DFT results

crystal	space group	method	net moment [μB/atom]
IrGe	Pnma	PBEsol	0.00
Si4CS6	F-43m	r2SCAN+rVV10	0.00
Nb3Mo2Ge3C	P63/mcm	r²SCAN	0.00
SrTe2O7	P31	r²SCAN	0.00